Simulation summary

Formula; Space group; Case; Functional; Remark; Result
Be3HgTe2S2; Cmm2, #35; -; WC; -; "hole mass (harmonic mean over directions) 0.237 m_e; shear modulus (Hill average) 30.97 GPa; Young's modulus (Hill average) 80.30 GPa; highest zone-centre vibration of the computed cell 529.5 cm⁻¹; Poisson's ratio (Hill average) 0.297; longitudinal speed of sound in a polycrystal 4.418 km/s"
Cs2TlH3F6; C2/m, #12; -; GGA-PBEsol; doubtful; hole mass (harmonic mean over directions) 4.349 m_e
In2BP3; I-4m2, #119; -; mTASK; -; hole mass (harmonic mean over directions) 0.222 m_e
K4Mg4As2BiSb; I4mm; -; LDA; doubtful; hole mass (harmonic mean over directions) 0.486 m_e
Ca6SnSiO2; Fm-3m, #225; -; MS1; -; "hole mass (harmonic mean over directions) 0.079 m_e; energy of mixing from Ca3SiO and Ca3SnO in the Imma structure 8.072 meV/atom"
Li2BaSiSTe2Se; Cm, #8; -; LDA; -; "hole mass (harmonic mean over directions) 0.628 m_e; energy of mixing from Li2BaSiSSe3 and Li2BaSiSTe3 in the Cm structure 2.544 meV/atom"
RbBaHgBi; F-43m; -; GGA-PBEsol; -; "hole mass (harmonic mean over directions) 0.374 m_e; shear modulus (Hill average) 14.01 GPa; Young's modulus (Hill average) 34.93 GPa; elastic constant C11 37.11 GPa; elastic constant C12 15.85 GPa"
Rb2O4ICl; C2/m; -; r²SCAN; -; "hole mass (harmonic mean over directions) 1.551 m_e; energy of mixing from RbO2Cl and RbO2I in the Cmcm structure 15.18 meV/atom"
Bi5SbS2Te7; Cm, #8; sheet, 2 layers; r2SCAN+D3(BJ); -; hole mass (harmonic mean over directions) 1.225 m_e
NaAcPb2Se4; I-4m2, #119; -; r²SCAN; -; hole mass (harmonic mean over directions) 0.323 m_e
ScTl5S4; C2/m; sheet, 2 layers; LDA; doubtful: the cells may differ in a second way, such as a distortion that only some of them made, so their differences needn't come from the stated change; hole mass (harmonic mean over directions) 0.326 m_e
InGa2Te2Se; Cm; -; rev-vdW-DF2; -; hole mass (harmonic mean over directions) 0.430 m_e